NiPd2 [I4/mmm] was studied in r²SCAN, where its ΔH_f equals -0.02 eV atom⁻¹.
Within r²SCAN, Y3CrC3 [Cmcm] is found to have a ΔH_f of -0.42 eV atom⁻¹.
Within r2SCAN+rVV10, Ca2NI [P6_3/mmc] is found to have a ΔH_f of -1.43 eV atom⁻¹.
Within r²SCAN, ZnSc3N2 [P6_3/mmc] is found to have a ΔH_f of -1.49 eV atom⁻¹.